Computed values

- WAl12 [Im-3, no. 204], Si_Al, 1 of 24 replaced: HSE06 hybrid DFT density of states within about 0.4 eV of the Fermi energy 0.250 states/eV per atom
- Ca2Hf3O8(100) surface [C2/m, no. 12], film 5.2 angstroms in thickness: r2SCAN meta-GGA surface energy 0.86 J/m^2
- Na2PdS2 [Cmc21], Ca substituting for Na (7-fold site), 1 in 12: r2SCAN+SOC energy of substitution -1.29 eV
- CaLa2Cu2O6(101) surface [I4/mmm, no. 139], film 7.4 angstroms in thickness: r2SCAN meta-GGA WF 4.26 eV